Calculated properties

compound & space group & case & theory & density of states within about 0.2 eV of the Fermi energy [states/eV per atom] \\
\hline
tetragonal Al3Zr5 & I4/mcm, tetragonal & (101) face, 4.8 Å film & HSE06 hybrid DFT & 0.708 \\